Computed values

Q: What does r²SCAN on HSE06 geometries give for the C_i defect in m-zirconium oxide (charge +1, spin 1/2, about C1 symmetry, nucleus: O with 1 C at 1.40 Å and 3 Zr at 2.19 to 2.41 Å, 1.4 Å from the atom with the most spin) (remark: this charge is never the stable one)?
A: The ¹⁷O NQCC is -6.91 MHz and the spin density integrated over the atom's Voronoi cell is 0.091 electrons.

Q: What does r²SCAN on HSE06 geometries give for the Ru_In defect in bixbyite indium sesquioxide (charge +2, spin 3/2, on the In site with 6 O at a mean 2.18 Å, about S6 symmetry, nucleus: O with 4 In at 2.10 to 2.26 Å, 4.04 Å from the atom with the most spin, mean of 6 alike)?
A: The ¹⁷O NQCC is -1.41 MHz and the spin density integrated over the atom's Voronoi cell is 0.024 electrons.

Q: What does r²SCAN on HSE06 geometries give for the N_O-H_i complex in alpha-quartz silicon dioxide (#154) (charge +1, spin 1/2, about C1 symmetry, nucleus: O with 2 Si at 1.59 to 1.63 Å, 2.62 Å from the atom with the most spin)?
A: The ¹⁷O NQCC is -4.82 MHz and the spin density integrated over the atom's Voronoi cell is 0.028 electrons.

Task: estimate the r²SCAN on HSE06 geometries result for Mg on Al's site next to interstitial H in alpha-Al2O3 (R-3c) (charge -1, spin 1/2, about C3 symmetry, nucleus: O with 4 Al at 1.88 to 1.99 Å and 1 H at 2.03 Å, 2.03 Å from the atom with the most spin, mean of 3 alike) (remark: this charge is never the stable one).
Answer: ¹⁷O NQCC 2.20 MHz and spin density integrated over the atom's Voronoi cell 0.055 electrons

Q: What does r²SCAN on HSE06 geometries give for the Mn_Hf defect in monoclinic hafnium dioxide (charge -1, spin 2, about C1 symmetry, nucleus: O with 1 Mn at 1.93 Å and 2 Hf at 2.04 to 2.05 Å, 1.93 Å from the atom with the most spin)?
A: The ¹⁷O NQCC is -2.85 MHz and the spin density integrated over the atom's Voronoi cell is -0.007 electrons.

Task: estimate the HSE06 result for the Al_Ti defect in rutile (titania) (charge 0, spin 1/2, about C1 symmetry, nucleus: O with 3 Ti at 1.90 to 2.02 Å, 2.77 Å from the atom with the most spin, mean of 2 alike) (remark: the sign means little, as η is near 1).
Answer: ¹⁷O NQCC 1.71 MHz and quadrupolar asymmetry parameter ηQ 0.90

Task: estimate the PBEsol on HSE06 geometries result for the N_O defect in indium gallium zinc oxide (#10) (Ga and Zn ordered in rows, charge +1, spin 1, on the O site with 2 Ga and 2 Zn at a mean 1.99 Å, about Cs symmetry, nucleus: O with 2 Ga at 1.88 to 1.94 Å and 1 Zn at 2.05 Å, 2.83 Å from the atom with the most spin, mean of 2 alike) (remark: this charge is never the stable one; the sign means little, as η is near 1).
Answer: ¹⁷O NQCC 3.28 MHz

Q: What does r²SCAN on HSE06 geometries give for the V_Mg-H_i complex in periclase (magnesia) (charge +1, spin 1, about Cs symmetry, nucleus: O with 5 Mg at 2.12 to 2.24 Å, with the most spin) (remark: HSE06, which gave the structure, may spread the hole too far)?
A: The ¹⁷O NQCC is -10.9 MHz and the spin density integrated over the atom's Voronoi cell is 0.609 electrons.

Task: estimate the r²SCAN on HSE06 geometries result for interstitial H in Si2N2O (Cmc21) (charge 0, spin 1/2, about Cs symmetry, nucleus: O with 2 Si at 1.62 Å, 2.34 Å from the atom with the most spin) (remark: this charge is never the stable one).
Answer: ¹⁷O NQCC -5.16 MHz and spin density integrated over the atom's Voronoi cell 0.033 electrons

Q: What does r²SCAN on HSE06 geometries give for a vacancy of O next to a vacancy of Zr in HfZrO4 (Pc) (polar orthorhombic phase, Hf and Zr in alternate (001) planes, charge -3, spin 1/2, on the O site with 1 Hf and 2 Zr at a mean 2.11 Å, about C1 symmetry, nucleus: O with 2 Zr at 2.09 to 2.27 Å and 2 Hf at 2.12 to 2.25 Å, 2.09 Å from the atom with the most spin)?
A: The ¹⁷O NQCC is -1.29 MHz and the spin density integrated over the atom's Voronoi cell is 0.015 electrons.

Q: What does r²SCAN on HSE06 geometries give for the C_O defect in A-lanthanum(III) oxide (charge -1, spin 1/2, on the O site with 6 La at a mean 2.73 Å, about D3d symmetry, nucleus: O with 4 La at 2.35 to 2.39 Å, 3.2 Å from the atom with the most spin, mean of 6 alike)?
A: The ¹⁷O NQCC is 0.13 MHz and the spin density integrated over the atom's Voronoi cell is 0.008 electrons.

Task: estimate the r²SCAN on HSE06 geometries result for the V_Si-O_i complex in β-trisilicon tetranitride (#176) (charge -3, spin 1/2, about Cs symmetry, nucleus: O with 1 N at 1.33 Å, part of the defect and with the most spin).
Answer: ¹⁷O NQCC 15.2 MHz and spin density integrated over the atom's Voronoi cell 0.568 electrons

Task: estimate the r²SCAN on HSE06 geometries result for the Cu_Zn defect in wurtzite zinc(II) oxide (#186) (charge +1, spin 1, about C1 symmetry, nucleus: O with 1 Cu at 1.91 Å and 3 Zn at 1.99 to 2.02 Å, 1.91 Å from the atom with the most spin) (remark: the sign means little, as η is near 1).
Answer: ¹⁷O NQCC -1.13 MHz

Task: estimate the r²SCAN on HSE06 geometries result for the N_O-V_O complex in beta-gallia (charge 0, spin 1/2, on the O site with 3 Ga at a mean 1.91 Å and the O site with 4 Ga at a mean 2.01 Å, about Cs symmetry, nucleus: O with 3 Ga at 1.84 to 1.94 Å, 3.48 Å from the atom with the most spin, mean of 2 alike) (remark: this charge is never the stable one).
Answer: ¹⁷O NQCC 6.50 MHz and spin density integrated over the atom's Voronoi cell 0.012 electrons

Task: estimate the r²SCAN on HSE06 geometries result for the N_O-V_O complex in hafnon (hafnium orthosilicate) (charge +2, spin 1/2, about Cs symmetry, nucleus: O with 1 Si at 1.63 Å and 2 Hf at 2.12 to 2.30 Å, 2.71 Å from the atom with the most spin, mean of 2 alike) (remark: the sign means little, as η is near 1).
Answer: ¹⁷O NQCC -2.57 MHz

Task: estimate the HSE06 result for the V_Ge defect in rutile germanium oxide (charge -2, spin 1, about Ci symmetry, nucleus: O with 2 Ge at 1.77 to 1.78 Å, 2.77 Å from the atom with the most spin, mean of 2 alike) (remark: the sign means little, as η is near 1).
Answer: ¹⁷O NQCC -6.88 MHz and quadrupolar asymmetry parameter ηQ 0.94